[DFT-r2SCAN] LiCuAl2S4 (P21): ε_elec from r2SCAN = 4.95
[r2SCAN+rVV10] V3Tl2HS6 (P6_3/mcm, No. 193): volume = 18.6 Å³/atom
[r2SCAN+rVV10] InSc4N5 (R-3m, No. 166): volume = 11.6 Å³/atom
[r2SCAN+U] CaTi3O5 (P21/m): K0 = 165 GPa
[r2SCAN+rVV10] FeNa4S4 (P-42_1c, No. 114): volume = 21.6 Å³/atom
[DFT-r2SCAN] SnCuCoHf (F-43m, No. 216): volume = 15.4 Å³/atom
[HSE06, as a correction to r2SCAN+rVV10] CrB2O6 (001) (P2_1, No. 4): HSE06 ionisation potential (IP) = 10.00 eV, HSE06 electron affinity of the most stable surface = 6.18 eV
[DFT-r2SCAN] Hf5Mg3O13 (P-1, No. 2): magnetic moment = 0.00 Bohr magnetons per atom
[DFT-HSE06] Sr3TeO6 (P21/c): magnetic moment = 0.00 Bohr magnetons per atom
[DFT-r2SCAN] PtSrO3 (Pbca, No. 61): volume = 14.0 Å³/atom
[DFT-r2SCAN] YSn3 (Amm2): ρ_calc = 6.83 g/cm3, signed distance to the hull of all other phases (positive above) = 118 meV per atom, N(EF) = 0.45 per eV per atom
[DFT-r2SCAN] RbAg2NbS4 (I222): enthalpy of formation = -0.85 eV per atom
[DFT-HSE06] SnHf3O7 (Pca2_1, No. 29): calculated E_gap = 2.98 eV
[r2SCAN+rVV10] PdTe3 (P-3m1), (0001) surface: specific surface energy = 0.37 J/m2
[DFT-r2SCAN] HfCN2Cl2 (Cmmm, No. 65): volume = 23.0 Å³/atom
[DFT-r2SCAN] CrMgO4 (01-11) (P3_121, No. 152), no spin: specific surface energy = 0.48 J/m2
[DFT-HSE06] tetragonal TiMg2O4: volume = 10.7 Å³/atom
[G₀W₀@r2SCAN] SiC (Pbam): calculated G0W0+SOC direct band gap = 4.12 eV, calculated energy of the minimum direct gap above Eg in G₀W₀ with SO coupling = 0.53 eV
[DFT-r2SCAN] Al4C2SeS (I-4): ρ_calc = 3.19 g/cm3, signed distance to the hull of all other phases (positive above) = 8 meV per atom, cohesive energy of the solid = 5.02 eV per atom
[DFT-r2SCAN] Al2Ni3Li2 (I4/mmm, No. 139): shear modulus of elasticity = 35.5 GPa, E-modulus = 85.2 GPa
[DFT-r2SCAN] Sn3Ac (221) (Pm-3m, No. 221): specific surface energy = 0.55 J/m2
[r2SCAN+rVV10] K7Ga9S16 (P1): ρ_calc = 3.01 g/cm3, signed distance to the hull of all other phases (positive above) = 28 meV per atom, cohesive energy of the solid = 3.76 eV per atom
[DFT-r2SCAN] Os4Ta3Li (111) (I4_1/amd, No. 141): electron work function = 4.24 eV
[DFT-r2SCAN] PuYN2 (R-3m, No. 166): ρ_calc = 10.04 g/cm3, signed distance to the hull of all other phases (positive above) = 17 meV per atom, cohesive energy of the solid = 5.99 eV per atom, N(EF) = 0.53 per eV per atom
[DFT-r2SCAN] HfCu2O3 (010) (Cm, No. 8): specific surface energy = 1.39 J/m2
[HSEsol] V4Sr7KO16TeI (P1, No. 1): enthalpy of formation = -2.79 eV per atom
[DFT-r2SCAN] Sc7LuLa8SbAsSe12S8Br2 (P1, No. 1): signed distance to the hull of all other phases (positive above) = 48 meV per atom
[DFT-r2SCAN] alpha-GaAsO4 (01-12): ionization potential (IP) = 8.21 eV
[r2SCAN+U] W2O3(PO4)2 (P21/c): shear modulus of elasticity = 56 GPa, E-modulus = 134 GPa
[r2SCAN+rVV10] ThBiO (P4/nmm, No. 129): magnetic moment = 0.00 Bohr magnetons per atom
[DFT-r2SCAN] Al5Ni2Se2 (R-3m, No. 166): ρ_calc = 4.08 g/cm3, signed distance to the hull of all other phases (positive above) = 164 meV per atom, cohesive energy of the solid = 4.16 eV per atom, N(EF) = 0.27 per eV per atom
[r2SCAN+rVV10] KBiS2 (R-3m): ρ_calc = 4.84 g/cm3, signed distance to the hull of all other phases (positive above) = -74 meV per atom, cohesive energy of the solid = 3.36 eV per atom